{"compound": "S3SeSnW", "space_group": "P3m1", "system": "-1% biaxial strain in the (0001) plane", "method": "PBE+D3(BJ)", "volume [Å³/atom]": 20.0}
{"compound": "kyanite (Al2O5Si)", "system": "+3% uniaxial strain along [001], other dimensions held", "observed": "unstrained Al2O5Si (kyanite, P-1): band gap = 9.4 eV (300 K, normal-incidence specular reflectance)", "method": "HSE06@PBE", "calculated smallest direct gap [eV]": 7.483}
{"compound": "CdCo2O3", "space_group": "P3m1", "system": "at 16 GPa", "method": "GGA-PBEsol", "lattice constant a [Å]": 3.146, "lattice constant c [Å]": 7.815, "density [g/cm³]": 6.898, "mean distance to the nearest neighbour [Å]": 1.902, "mean distance from the Cd site to its 4 nearest neighbours [Å]": 2.135}
{"compound": "NbS4W", "system": "two-dimensional (2D) nanosheet, +3.6% biaxial strain in its plane", "method": "GGA-PBE", "mean distance to the nearest neighbour [Å]": 2.455, "height between the outermost atoms [Å]": 3.056, "shortest distance from Nb to its first shell of neighbours [Å]": 2.487, "longest distance from Nb to its first shell of neighbours [Å]": 2.527}
{"compound": "alpha-quartz germanium dioxide", "space_group": "P3_221", "system": "-1.5% uniaxial strain along [1-100]", "method": "WC", "remark": "doubtful", "hole mass (harmonic mean over directions) [m_e]": 6.401}
{"compound": "CsCl-type cobalt aluminide", "observed": "a = 2.87 Å (β, cP2), density = 6.04 g/cm³ (cubic, theoretical density)", "method": "GGA-PBE", "lattice constant a [Å]": 2.851, "density [g/cm³]": 6.157, "mean distance to the nearest neighbour [Å]": 2.469, "shortest distance from Co to its first shell of neighbours [Å]": 2.469, "longest distance from Co to its first shell of neighbours [Å]": 2.469}
{"compound": "Ta4Nb3C7", "space_group": "R-3m", "system": "-1.5% biaxial strain in the (0001) plane", "method": "GGA-PBEsol", "strain normal to the (0001) plane [%]": 1.144}
{"compound": "CoCuLa4O8", "space_group": "Cmmm", "method": "PBE+U", "formation energy [eV/atom]": -3.07}
{"compound": "IScSe2Sn", "space_group": "I-4m2", "system": "+3% uniaxial strain along [001]", "method": "r²SCAN", "calculated smallest direct gap [eV]": 0.904}
{"compound": "PbSiCl6", "space_group": "C2", "system": "+2.4% uniaxial strain along [100]", "method": "RPBE+D3", "remark": "doubtful", "electron effective mass [m_e]": 2.07}
{"compound": "CaIn2", "space_group": "P6_3/mmc", "system": "+0.5% biaxial strain in the (10-10) plane", "method": "GGA-PBEsol", "density of states within about 0.2 eV of the Fermi level [states/eV per atom]": 0.170, "energy relative to the unstrained cell [meV/atom]": 0.315, "mean in-plane stress, positive in tension [GPa]": 0.419}
{"compound": "MnZnSSe", "space_group": "Cm", "method": "GGA-PBE", "volume [Å³/atom]": 22.4}